{"compound": "CH₃KO₄S", "space_group": "No. 14", "method": "r2SCAN + spin-orbit coupling", "Eg (r2SCAN+SOC) [eV]": 6.49}
{"compound": "SnCo₃B", "space_group": "No. 221", "method": "r2SCAN", "reflectance at 450 nm [%]": 40, "reflectance at 550 nm [%]": 51, "reflectance at 633 nm [%]": 51, "reflectance at 650 nm [%]": 53}